Calculations on the gas-phase reaction Ru(CO)4(PH3)⁻ (weakly bound complex) → Ru(CO)4⁻ + PH3 with ωB97M-V//ωB97X-D3(BJ) (remark: not checked against measurements) yield a ΔE_diss(0 K) of 0.13 eV. With ωB97M-V//ωB97X-D3(BJ), we obtain for the gas-phase dissociation PtCl2(cod)⁺ → PtCl2⁺ + cod (cod: 1,5-cyclooctadiene) (remark: not checked against measurements) a ΔE_diss(0 K) of 5.05 eV. Calculations on the gas-phase dissociation Cu(nacnac)(NCMe)⁺ (rearranged) → Cu(nacnac) + MeCN⁺ (NCMe: acetonitrile, nacnac: N,N'-dimethyl-2,4-pentanediiminato) with ωB97M-V//ωB97X-D3(BJ) (remark: not checked against measurements) yield a ΔE_diss(0 K) of 6.78 eV. Calculations on the gas-phase dissociation SbH(NEtMe)2⁻ → Sb(NEtMe)2⁻ + H with ωB97M-V//ωB97X-D3(BJ) (remark: not checked against measurements; the ion is at best metastable) yield a ΔE_diss(0 K) of 1.57 eV. With ωB97M-V//ωB97X-D3(BJ), we obtain for the gas-phase dissociation CrO2(OH)(OiPr)⁻ → CrO2(OiPr) + OH⁻ (remark: not checked against measurements; the double hybrid and the other functionals disagree) a ΔE_diss(0 K) of 4.45 eV. With ωB97M-V//ωB97X-D3(BJ), we obtain for the cation fragmentation TaCl4(NiPr2)⁺ → TaCl4 + rearranged NiPr2⁺ in vacuo (remark: not checked against measurements; the ion is at best metastable) a ΔE_diss(0 K) of -0.45 eV. With ωB97M-V//ωB97X-D3(BJ), we obtain for the gas-phase unimolecular decomposition of the Mn(NH2)(CO)3 cation to the Mn(CO)3 cation and neutral NH2 (remark: not checked against measurements; unsure, as CCSD(T) disagrees; a ground state's spin is unsure) a ΔE_diss(0 K) of 2.86 eV. Calculations on the gas-phase dissociation SbH2(NHtBu)⁺ → SbH(NHtBu)⁺ + H with ωB97M-V//ωB97X-D3(BJ) (remark: not checked against measurements; the ion is at best metastable) yield a ΔE_diss(0 K) of 1.58 eV. With ωB97M-V//ωB97X-D3(BJ), we obtain for the gas-phase dissociation dmap⁺ (rearranged) → (CH3)2NCH2C(O)CH3⁺ + H (parent molecule: 1-dimethylamino-2-propoxyl radical) (remark: not checked against measurements) a ΔE_diss(0 K) of 3.94 eV. Calculations on the gas-phase dissociation NbCl5(SMe2)⁻ → NbCl5⁻ + Me2S with ωB97M-V//ωB97X-D3(BJ) (remark: not checked against measurements) yield a ΔE_diss(0 K) of 0.62 eV. With ωB97M-V//ωB97X-D3(BJ), we obtain for the gas-phase dissociation Pd(MeCp)(allyl)⁻ (rearranged) → Pd(allyl)⁻ (rearranged) + MeCp (remark: not checked against measurements) a ΔE_diss(0 K) of 2.68 eV. Calculations on the gas-phase dissociation BMe2(SiMe3)⁻ → BMe2⁻ + SiMe3 with ωB97M-V//ωB97X-D3(BJ) (remark: not checked against measurements; more diffuse functions might bind the anion more; the ion is at best metastable) yield a ΔE_diss(0 K) of 3.54 eV. With ωB97M-V//ωB97X-D3(BJ), we obtain for the gas-phase dissociation LaEt2(NH2)⁻ → LaEt2⁻ (rearranged) + NH2 (remark: not checked against measurements) a ΔE_diss(0 K) of 3.76 eV. With ωB97M-V//ωB97X-D3(BJ), we obtain for the gas-phase dissociation Cu(nacnac)(N2)⁺ → Cu(N2) + nacnac⁺ (rearranged) (nacnac: N,N'-dimethyl-2,4-pentanediiminato) (remark: not checked against measurements; a ligand is only loosely held, with no true bond) a ΔE_diss(0 K) of 1.88 eV. Calculations on the gas-phase dissociation Ni(allyl)(hfac)⁺ (rearranged) → Ni(hfac)⁺ + allyl (hfac: hexafluoroacetylacetonato) with ωB97M-V//ωB97X-D3(BJ) (remark: not checked against measurements) yield a ΔE_diss(0 K) of 2.52 eV. Calculations on the gas-phase dissociation Mg(OH)(dmap)⁺ (rearranged) → Mg(dmap)⁺ + OH (dmap: 1-dimethylamino-2-propoxo) with ωB97M-V//ωB97X-D3(BJ) (remark: not checked against measurements) yield a ΔE_diss(0 K) of 2.69 eV.